DFT results

Q: What does r2SCAN give for tetragonal CoGe2Hf (P4/nmm)?
A: The E_form is -0.44 eV per atom.

Task: estimate the r2SCAN-L result for a neutral interstitial N atom in rhombohedral MoTa2V3 (R-3m) (24-atom cell).
Answer: density of states within about 0.4 eV of the Fermi energy 0.593 states/eV per atom